Simulation summary

Li2TiF6 [Fm-3m] | SCAN | median energy of the optical transitions: 9.251 eV
YRbO2 [R-3m] | PBEsol | median energy of the optical transitions: 7.851 eV
Na2O6TeTi [Fm-3m] | r²SCAN | median energy of the optical transitions: 6.797 eV
Ba2LiNS [P4/mmm] | rMGGAC (remark: doubtful: so small a gap may close between the k-points) | median energy of the optical transitions: 5.278 eV
BVO (BiVO4) [C2] | vdW-DF2 | median energy of the optical transitions: 6.171 eV
sodium niobate (NaNbO3) [P4mm] | SCAN | median energy of the optical transitions: 5.777 eV
ClNa2ORb [P4/mbm] | RS-DDH | median energy of the optical transitions: 11.45 eV
YAgF4 [P4/mmm], on the lattice of LaAgF4 | TASK | median energy of the optical transitions: 12.95 eV